Calculations on Mg(OH)2 (0001) on TaC (100) with r2SCAN+rVV10 (remark: an idealized interface; this method failed its lab check) yield an inverse interfacial capacitance density in the optical limit of 2.6 m²/F and a clamped-ion EOT penalty of 0.9 angstrom.